Computed values

| formula | space group | case | method | remark | result |
|---|---|---|---|---|---|
| CuPt-ordered GaAlAs2 | R3m | Ge on Al's site | a hydrogen-like model (on r2SCAN's band mass) | a hydrogen-like estimate | deepest defect transition level measured from the nearer of the VBM and CBM (HSE06) 0.01 eV; HSE06 depth of the Ge donor level below the CBM 0.01 eV |
| Hg4Ge23 | Pm-3n, no. 223 | (100) face | r²SCAN | may be polar | surface energy per unit area 0.96 J m⁻² |
| La23TcO47S | Pm, no. 6 | - | r²SCAN | the magnetic order is undecided | magnetic moment per atom 0.06 Bohr magnetons per atom |
| Ga2Hf6Y4N5 | C2/m, no. 12 | (001) face | PBEsol | - | workfunction 2.84 eV |
| Co2SrO4 | P21/m, no. 11 | - | r2SCAN+U | - | bulk modulus 169 GPa |
| ReCrO6 | Fm-3m, no. 225 | - | r²SCAN | - | max. atomic moment 0.52 μ_B; saturation magnetization 0.00 T; unsigned degree of spin polarisation at E_F 0.00 %; energy advantage of parallel spin alignment over the best alternative arrangement -10 meV per magnetic atom |
| Zr2ThO6 | C2/m, no. 12 | - | r²SCAN | - | static relative permittivity 18.1 |
| Ti3Bi4O12 | Cc, no. 9 | - | HSE06 | - | calculated E_g^dir 3.92 eV |